## In2AlAs2Sb (I-4m2)
HSE results
calculated band gap: 0.72 eV

## Zr2In (C2/m, No. 12), (001) slab, 13.8 Å thick film
GGA-PBEsol results
workfunction: 3.80 eV

## Cs2I3Br (Cm, No. 8)
PET-OMAD-S (machine-learned potential) results
isotropic shear modulus μ (Hill approximation): 2.54 GPa
Young's modulus (Voigt–Reuss–Hill average): 6.89 GPa
highest Γ-point phonon frequency of the simulation cell: 160.9 cm⁻¹
ν_VRH: 0.354
polycrystalline longitudinal elastic wave velocity vl: 1.702 km s⁻¹
polycrystalline shear wave velocity: 0.810 km s⁻¹

## Au2Zn2In (I4/mmm, No. 139), neutral In vacancy, 25-atom cell, chemical potentials of the pure elements
HSE results
remark: doubtful: it includes the strain energy of another functional's geometry
E_form: 0.75 eV